Within r2SCAN, intermetallic NiAl2 in I4/mmm, #139 is found to have an elastic constant (C11) of 223 GPa, an elastic constant (C12) of 70.7 GPa, an elastic constant (C13) of 69.7 GPa, an elastic constant (C33) of 255 GPa, an elastic constant (C44) of 80.2 GPa and an elastic constant (C66) of 66.0 GPa.
Within r2SCAN, intermetallic Mg2Au4GaSn in R-3m, #166 is found to have a states at the Fermi level of 0.26 per eV per atom.
ordered Ga1.5Al0.5O3 in R-3, #148 was studied in r2SCAN, where its electrons per atom (filled shells, Ga 4s) equals 0.5, its band centre from the valence band top (filled shells, Ga 4s) equals -5.57 eV, its electrons per atom (filled shells, Ga 4p) equals 0.7, its band centre from the valence band top (filled shells, Ga 4p) equals -3.49 eV, its electrons per atom (filled shells, Al 3p) equals 0.6 and its band centre from the valence band top (filled shells, Al 3p) equals -3.40 eV.
Sc3AuO in I4/mcm was studied in r2SCAN, where its bulk modulus equals 121 GPa.
Within r2SCAN, CaAs2O6 in P-31m, #162 is found to have a quadrupole coupling size (As) of 10.1 MHz, a highest NQR line (As) of 5.04 MHz, a field gradient Vzz (O) of -11.3 ×10²¹ V/m², a field gradient's asymmetry (O) of 0.86, a quadrupole coupling size (O) of 7.01 MHz and a highest NQR line (O) of 1.90 MHz.
Within r2SCAN, manganese rhodium arsenide (MnRh2As) in Immm, #71 is found to have a field gradient Vzz (Mn) of 3.69 ×10²¹ V/m², a field gradient's asymmetry (Mn) of 0.60, a quadrupole coupling size (Mn) of 29.5 MHz, a highest NQR line (Mn) of 8.33 MHz, a field gradient Vzz (Rh) of -1.16 ×10²¹ V/m² and a field gradient's asymmetry (Rh) of 0.02.
intermetallic Sr3Cu2Sn7 in Cmmm, #65 was studied in r2SCAN, where its states at Fermi level with spin-orbit coupling equals 0.36 per eV per atom.
Ra2ScPaO6 in Fm-3m was studied in r2SCAN, where its electrons per atom (filled shells, O 2p) equals 4.9 and its band centre from the valence band top (filled shells, O 2p) equals -1.60 eV.
intermetallic ScMnPd14 in P4/mmm, #123 was studied in r2SCAN, where its volume equals 15.1 Å³/atom.
Within r2SCAN, Sc2Hf3Al in Cmmm is found to have a volume of 21.4 Å³/atom.
intermetallic TaZn3Ga3 in R-3m, #166 was studied in r2SCAN, where its formation energy equals -0.15 eV/atom.
rubidium potassium calcium antimonide (RbKCa2Sb2) in P4mm, #99 was studied in r2SCAN+rVV10, where its electron density of states mass equals 0.74 m_e, its effective density of conduction states at 300 K equals 1.6e+19 per cm³, its distance to the next conduction band equals 0.16 eV, its hole mass equals 3.0 m_e, its hole density of states mass equals 9.3 m_e and its effective density of valence states at 300 K equals 7.1e+20 per cm³.
Within r2SCAN+rVV10, strontium lead selenide (Sr5PbSe6) in C2/m, #12 is found to have an electrons per atom (filled shells, Pb 6s) of 2.0, a band centre from the valence band top (filled shells, Pb 6s) of -6.49 eV, an electrons per atom (filled shells, Pb 6p) of 1.6, an electrons per atom (filled shells, Se 4p) of 5.3 and a band centre from the valence band top (filled shells, Se 4p) of -1.22 eV.
B2 argentous fluoride was studied in r2SCAN, where its absorption of a small sphere in water (400 to 700 nm) equals 5.9 μm²/μm³ and its absorption of a small sphere in water (700 to 1350 nm) equals 1.7 μm²/μm³.
Within r2SCAN+U+rVV10 shifted to the HSE06 gap, rubidium thallium nickel bromide (RbTlNiBr4) in P2_1/m, #11 is found to have a refractive index at long wavelengths of 1.90, an electronic permittivity of 3.62, a refractive index at 589 nm of 1.97, a birefringence at long wavelengths of 0.074, a birefringence at 589 nm of 0.093 and a Abbe number of 18.
intermetallic Cu11Zn in P2/m, #10 was studied in r2SCAN, where its absorption of a small sphere in water (400 to 700 nm) equals 28 μm²/μm³ and its absorption of a small sphere in water (700 to 1350 nm) equals 0.82 μm²/μm³.